crystal  space group  system  theory  remark  result
TeO2 in the amorphous state  -  reaction Te-O + NH3 → Te-NH2 + H-O of one molecule with one Te-O bond, at one 1.84 Å bond picked for a low transition state, with the attacked Te bonded to 4 O, and the leaving O to 1 Te  r²SCAN on r²SCAN+rVV10 geometries  barely checked against measurements; a learned potential made the glass; probably about 0.2 eV too low, to judge by coupled cluster on molecules; the attacked bond doesn't fully break  E(TS) − E(free molecule) − E(empty glass) 1.24 eV; E_TS − E(lowest state of the molecule beside the bond) 0.83 eV
ScF3(100), fivefold site  -  ligand transfer F* + GaCl3 → Cl* + GaFCl2, which hands Cl to a top Sc atom (originally bonded to 5 F), 1.62 nm² slab cell  r²SCAN+rVV10  not checked against measurements  energy of the most stable bound configuration located relative to reactants at infinite separation -2.58 eV; ΔE_rxn from the most strongly bound state found to the separated products 2.97 eV
W(110), with half a layer of O in threefold hollows (2×1)  -  reaction WF6 → WF5* + F* (dissociative adsorption), 1.13 nm² cell  r²SCAN+rVV10  not checked against measurements  adsorption energy before reaction, E(adsorbed) − E(separated) -0.76 eV; reaction energy ΔE, separated reactants → product, at the most favorable site found -1.29 eV
monoclinic hafnia  P21/c  V_O-W_Hf complex, charge -2, spin 1, on the O site with 3 Hf at a mean 2.08 Å, about C1 symmetry, nucleus: Hf with 6 O at 2.06 to 2.38 Å and 1 W at 2.75 Å, 2.75 Å from the atom with the most spin  r²SCAN on HSE06 geometries  hardly checked against measurements for such a metal; the ground state is unsure; the isotropic part lacks core polarization  A_iso(¹⁷⁷Hf) -22.8 MHz; ¹⁷⁷Hf dipolar HFC A_dip (A∥ = A_iso + 2A_dip) -0.80 MHz
CH3 adsorbed on Al/Sc-terminated Al3Sc(111) precovered with 2.5 Me-amd per nm²  -  2.03 nm² cell, Me-amd: N,N'-dimethylacetamidinate  RPBE//rev-vdW-DF2  the same calculation in rev-vdW-DF2 missed its lab check on clean surfaces; the clean surface's cell may differ in width  coverage-induced change in adsorption energy from the clean surface (positive if weaker) 0.33 eV
a-InGaZnO4 at a surface coverage of 6.9 OH/nm²  -  reaction O-ZnCl* + H2O → O-Zn(OH)* + HCl (co-reactant's ligand exchange; following O-H* + ZnCl2 → O-ZnCl* + HCl; the grafted Zn is bonded to one O and one OH of the surface), A_cell = 1.16 nm²  rev-vdW-DF2//r²SCAN+rVV10  not checked against measurements; one patch of a glass that a learned potential made  E(pre-reaction complex) − E(surface) − E(gas-phase reactant) -0.97 eV; energy of the separated products relative to the separated reactants 1.39 eV; energy of the separated products relative to the separated reactants for the best site identified 0.74 eV
α-AlF3 (11-20) surface  -  ligand transfer F* + SiHCl(CH3)2 → Cl* + SiHF(CH3)2, which hands Cl to a top Al atom (originally bonded to 5 F), 1.39 nm² slab cell  rev-vdW-DF2//r²SCAN+rVV10  not checked against measurements  E_ads of the reactant prior to reaction (more negative = stronger binding) -0.89 eV; energy of the adsorbed product state with respect to the separated reactants -0.55 eV
gas-phase protolytic ligand exchange between AlH(CH3)2 and (CH3)2NNH2 forming Al(CH3N(CH3)NH)(CH3)2 and H2  -  -  transition-state theory with Eckart tunneling on r²SCAN-D4//ωB97X-D3(BJ)  the same calculation in ωB97M-V missed its lab check on rates  log₁₀[k_∞(100 °C)/(cm³ molec⁻¹ s⁻¹)] -12.4; log₁₀[k_∞(200 °C)/(cm³ molec⁻¹ s⁻¹)] -13.0; log₁₀[k_∞(300 °C)/(cm³ molec⁻¹ s⁻¹)] -13.3; log₁₀[k_∞(400 °C)/(cm³ molec⁻¹ s⁻¹)] -13.5